Simulation summary

Hf₂N₂O (#139), (101) surface plane, d_slab = 11.2 Å | SevenNet-l3i5+D3(BJ) (machine-learned potential) | surface formation energy 1.11 J/m^2
antifluorite lithium sulfide, (110) surface plane, d_slab = 10.1 Å | rSCAN | surface formation energy 0.58 J/m^2
W2MoSi6 (C222), (001) surface, 19.8 Å film | MACE-MPA-0 (machine-learned potential) | surface formation energy 1.79 J/m^2
InNi₂Sb (#31), (100) surface plane, d_slab = 3.8 Å | PET-OMat-S (machine-learned potential) | surface formation energy 0.78 J/m^2
Al₂NiCo (#26), (010) surface plane, d_slab = 9.8 Å | revPBE (remark: doubtful: it includes the strain energy of another functional's geometry) | surface formation energy 1.99 J/m^2
strontium subnitride (#166), (11-20) surface plane, d_slab = 3.8 Å | DFT-PBEsol | surface formation energy 0.46 J/m^2
Ga2Al2SiO8 (C2/m), (001) surface, 22.4 Å film | r²SCAN+D4 | surface formation energy 1.94 J/m^2
InGaAlAs3 (P3m1), (11-20) surface, 10.3 Å film | r²SCAN+rVV10 (remark: doubtful: it includes the strain energy of another functional's geometry) | surface formation energy 0.78 J/m^2
delta′-NbN (P63/mmc), (11-20) surface, 4.5 Å film | DFT-PBE | surface formation energy 2.46 J/m^2
AlAgLi₂ (#216), (110) surface plane, d_slab = 8.8 Å | DFT-PBEsol | surface formation energy 0.98 J/m^2
GaTi₂Si (#26), (010) surface plane, d_slab = 10.2 Å | DFT-PBE | surface formation energy 2.09 J/m^2
Zn₃S₂Se (#156), (11-20) surface plane, d_slab = 5.8 Å | DFT-PBE (remark: doubtful: it includes the strain energy of another functional's geometry) | surface formation energy 0.39 J/m^2